Simulation summary

At the DFT (PBE) level, SiGeO4 in P2_1, #4 (+1.5% biaxial strain in the (001) plane) shows a ΔE vs. the undeformed cell of 0.712 meV/atom and a mean biaxial stress (tension positive) of 0.566 GPa.